First-principles data

At the ωB97X-D3(BJ) level, the gas-phase reaction Ru(C2H5)Cp(CO)2 + Si(OH)(CH3)(OSiH3)2 → Ru(OSi(CH3)(OSiH3)2)Cp(CO)2 + C2H6 (second reactant: a molecular model of a silanol beside a methyl; surface modeled: a low-k organosilicate) shows a r_Ru–O (new bond in product 1) of 2.05 Å, a Mayer bond order of the new Ru-O bond in the first product of 0.63, a Hirshfeld partial charge on the Ru atom of the first product of 0.41 e, a distance between the newly bonded H and C atoms in the second product of 1.10 Å and a H–C Mayer bond order in the second product (new bond) of 0.98.
At the ωB97X-D3(BJ) level, gaseous RuO2Br⁻ (singlet, anion of: bromodioxoruthenium) shows a Ru–O distance (center to ligand) of 1.667 Å, a R_Ru–Br of 2.445 Å, an angle subtended at Ru by Br and O of 111 ° and an angle between two Ru–O bonds of 138 °.
At the ωB97X-D3(BJ) level, the transition state of the gas-phase silylation Ru(acac)2(CO)2 + SiH4 → Ru(SiH3)(acac)(CO)2 + Hacac (singlet path; Hacac: acetylacetone (enol), acac: acetylacetonate) shows a Ru-O distance (breaking bond) of 2.08 Å, a MBO of the breaking Ru–O bond of 0.48, a H-Si distance (breaking bond) of 1.83 Å, a MBO of the breaking H–Si bond of 0.23, an interatomic distance R(Ru-Si) of the incipient bond of 2.46 Å and a forming-bond Ru-Si Mayer BO of 0.76.
At the ωB97X-D3(BJ) level, gaseous Ru(acac)(CO)⁺ (singlet, cation of: (acetylacetonato)(carbonyl)ruthenium) shows a Ru–O distance (center to ligand) of 1.917 Å, a Ru–C distance (center to ligand) of 1.834 Å, an angle subtended at Ru by C and O of 95 ° and an angle between two Ru–O bonds of 98 °.